Calculated properties

| compound | symmetry | method | remark | result |
|---|---|---|---|---|
| Ca3Au2 | R-3 | r²SCAN | - | mean Bader charge (Ca) 1.32 e; mean Bader charge (Au) -1.98 e |
| NbPd<sub>4</sub>Zn<sub>5</sub> | P4/mmm, #123 | r²SCAN | - | formation energy -0.48 eV/atom |
| YScZn6 | P4/mmm | r²SCAN | - | formation energy -0.30 eV/atom |
| Cs3InSb2 | Ibam | r2SCAN+rVV10 | - | field gradient Vzz (In) 0.35 ×10²¹ V/m²; field gradient's asymmetry (In) 0.07; quadrupole coupling size (In) 6.47 MHz; highest NQR line (In) 1.08 MHz; field gradient Vzz (Sb) -26.3 ×10²¹ V/m²; field gradient's asymmetry (Sb) 0.20 |
| Y<sub>2</sub>Ir<sub>9</sub>B<sub>6</sub> | P6/mmm, #191 | r²SCAN | - | plasma frequency 4.15 eV; rms Fermi velocity 6.46 ×10⁵ m/s; resistivity times mean free path 20.8 ×10⁻¹⁶ Ω m²; lowest plasma frequency 4.14 eV; highest plasma frequency 4.16 eV; resistivity times mean free path along best axis 20.0 ×10⁻¹⁶ Ω m² |
| MgPSe<sub>2</sub>S | C2/m, #12 | r2SCAN+rVV10 | - | bulk modulus 29 GPa |
| Ca2CuAu | Amm2 | r²SCAN | - | field gradient Vzz (Cu) -3.51 ×10²¹ V/m²; field gradient's asymmetry (Cu) 0.84; quadrupole coupling size (Cu) 18.7 MHz; highest NQR line (Cu) 10.4 MHz |
| iron orthotitanate (Fe<sub>2</sub>TiO<sub>4</sub>) | P2<sub>1</sub>, #4 | r2SCAN+U | - | electrons per atom (filled shells, Fe 3d) 6.2; band centre from the valence band top (filled shells, Fe 3d) -3.34 eV; electrons per atom (filled shells, Ti 3d) 1.9; band centre from the valence band top (filled shells, Ti 3d) -4.68 eV; electrons per atom (filled shells, O 2p) 5.1; band centre from the valence band top (filled shells, O 2p) -4.09 eV |
| Ni<sub>2</sub>IrTe<sub>6</sub> | C2/m, #12 | r2SCAN+rVV10 | - | nearest neighbours (Ni–Te) 2.56 Å; nearest neighbours (Ir–Te) 2.63 Å |
| MgNb<sub>4</sub>Ir<sub>5</sub> | P4/mmm, #123 | r²SCAN | metallic, and in good metals electrons carry most of the heat | bulk over shear modulus 2.43; longitudinal sound speed 4.99 km/s; transverse sound speed 2.57 km/s; mean sound speed 2.88 km/s; Debye temperature 343 K; minimum lattice thermal conductivity 0.90 W/(m K) |
| Ca8Ga2Ge | C2/m | r²SCAN | - | site moments (Ga) -0.04 μB; site moments (Ge) -0.07 μB |
| Ca<sub>2</sub>CrWO<sub>6</sub> | P-1, #2 | r2SCAN+U shifted to the HSE06 gap | - | refractive index at 589 nm (at 43° from c) 1.91; refractive index at 589 nm (at 11° from a) 2.25; refractive index at 589 nm (at 35° from b) 2.34 |
| BaMg<sub>2</sub>Cl<sub>6</sub> | P-31m, #162 | r2SCAN+rVV10 | - | field gradient's asymmetry (Cl) 0.11; quadrupole coupling size (Cl) 9.82 MHz; highest NQR line (Cl) 4.92 MHz |
| YMg4Ir | Pmma | r²SCAN | - | unscreened plasma energy of free electrons 3.61 eV; least unscreened plasma energy over polarisations 2.42 eV; lowest plasmon 12.04 eV; plasmonic quality −ε1/ε2 at 633 nm 0.72; sunlight absorbed by an opaque piece 36 %; daylight through a 10 nm film 34 % |
| CoTa2F12 | P-1 | r2SCAN+U+rVV10 shifted to the HSE06 gap | - | refractive index at 589 nm (at 35° from c) 1.57; refractive index at 589 nm (at 44° from a) 1.59; refractive index at 589 nm (at 25° from b) 1.59 |
| tribarium diantimonide (Ba<sub>3</sub>Sb<sub>2</sub>) | R-3c, #167 | r2SCAN+rVV10 | - | nearest neighbours (Ba–Sb) 3.43 Å |
| Rb<sub>2</sub>Tl<sub>3</sub>NpS<sub>6</sub> | C2/m, #12 | r2SCAN+rVV10 | - | hole mass (at 8° from the normal to the ab plane) 1.1 m_e; hole mass (along b) 2.4 m_e; hole mass (at 8° from a) 3.0 m_e |
| Nb<sub>2</sub>PtSe<sub>4</sub>S<sub>2</sub> | C2/m, #12 | r2SCAN+rVV10 | - | theoretical band gap with spin-orbit coupling 0.00 eV |
| Pu<sub>2</sub>MgGe<sub>2</sub> | P4/mbm, #127 | r²SCAN | - | electrons per atom (filled shells, Ge 4p) 2.9; band centre from the Fermi level (filled shells, Ge 4p) -2.29 eV |
| Cu5O2(AsO4)2 | P-1 | r²SCAN | - | largest spin moment within a sphere 0.65 μB |
| Zr4NiRu | I422 | r²SCAN | - | states at the Fermi level per eV per atom of its element (Zr 4d) 1.37; states at the Fermi level per eV per atom of its element (Ni 3d) 0.63; states at the Fermi level per eV per atom of its element (Ru 4d) 0.70 |
| EuI3 | Cmcm | r2SCAN+rVV10 | - | magnetisation 0.48 T; spin polarisation at Fermi level 74 % |
| K<sub>2</sub>Mn<sub>3</sub>V<sub>2</sub>O<sub>8</sub>(CO<sub>3</sub>) | P6<sub>3</sub>/m, #176 | r2SCAN+U | - | distance to the next valence band of its spin 0.04 eV |
| Y5Si3C | P63/mcm | r²SCAN | - | field gradient Vzz (Si) 3.97 ×10²¹ V/m²; field gradient's asymmetry (Si) 0.24; field gradient Vzz (C) -1.16 ×10²¹ V/m²; field gradient's asymmetry (C) 0.00 |